Computed values

DFT-r2SCAN gives a H interstitial defect in zinc-blende GeSi a volume that one added H atom takes up of 2.2 Å³ and a change of the cell's net moment with one H atom added of 0.00 μB. r2SCAN+rVV10 gives a H interstitial defect in MgHgSeS (R3m) a volume that one added H atom takes up of 23.6 Å³ and a change of the cell's net moment with one H atom added of 0.00 μB. DFT-r2SCAN predicts that a H interstitial defect in InSnTe2 (R-3m) has a volume that one added H atom takes up of 31.2 Å³ and a change of the cell's net moment with one H atom added of 0.00 μB. r2SCAN+rVV10 gives interstitial H in Cd5TeSe4 (P3m1) a volume that one added H atom takes up of 20.6 Å³ and a change of the cell's net moment with one H atom added of 0.00 μB. DFT-r2SCAN gives interstitial H in Ho4Pd10Ga21 (C2/m) (remark: 4f moments left out) a volume that one added H atom takes up of 3.4 Å³, a change of the cell's net moment with one H atom added of 0.00 μB and a binding energy of one added H atom of -0.508 eV. DFT-r2SCAN predicts that interstitial H in PbZrO3 (Pbam) has a volume that one added H atom takes up of 25.0 Å³ and a change of the cell's net moment with one H atom added of 0.00 μB. DFT-r2SCAN gives a H interstitial defect in InAlO2 (R-3m) a volume that one added H atom takes up of 11.7 Å³ and a change of the cell's net moment with one H atom added of 0.00 μB. DFT-r2SCAN predicts that a H interstitial defect in MgCdO2 (R-3m) has a volume that one added H atom takes up of 9.5 Å³ and a change of the cell's net moment with one H atom added of 0.00 μB. r2SCAN+rVV10 gives a H interstitial defect in Cd5Te4Se (P3m1) a volume that one added H atom takes up of 27.7 Å³ and a change of the cell's net moment with one H atom added of 0.00 μB. r2SCAN+rVV10 predicts that a H interstitial defect in MgHg3Te4 (P-43m) has a volume that one added H atom takes up of 24.9 Å³ and a change of the cell's net moment with one H atom added of 0.00 μB. DFT-r2SCAN predicts that interstitial H in MnFe5 (Amm2) has a volume that one added H atom takes up of 1.7 Å³, a change of the cell's net moment with one H atom added of -0.42 μB and a net moment lost on adding one H atom of 0.42 μB. r2SCAN+rVV10 gives a H interstitial defect in In4As3P (Pmm2) a volume that one added H atom takes up of 20.2 Å³ and a change of the cell's net moment with one H atom added of 0.00 μB. DFT-r2SCAN gives a H interstitial defect in antifluorite magnesium germanide a volume that one added H atom takes up of 1.4 Å³ and a change of the cell's net moment with one H atom added of 0.00 μB. DFT-r2SCAN gives interstitial H in Y2(CN2)3 (C2/m) a volume that one added H atom takes up of 1.4 Å³ and a change of the cell's net moment with one H atom added of 0.00 μB. DFT-r2SCAN predicts that a H interstitial defect in Gd3Cu3Sb4 (I-43d) has a volume that one added H atom takes up of 5.2 Å³ and a change of the cell's net moment with one H atom added of 0.91 μB. r2SCAN+rVV10 predicts that interstitial H in MgHg2Cd2Te5 (I-4m2) has a volume that one added H atom takes up of 12.8 Å³ and a change of the cell's net moment with one H atom added of 0.00 μB. DFT-r2SCAN gives a H interstitial defect in gadolinium pyrosilicate (P2_1/c) a volume that one added H atom takes up of 5.3 Å³ and a change of the cell's net moment with one H atom added of 0.11 μB. DFT-r2SCAN predicts that a H interstitial defect in Si19Te8 (R3c) has a volume that one added H atom takes up of 14.2 Å³ and a change of the cell's net moment with one H atom added of 0.00 μB.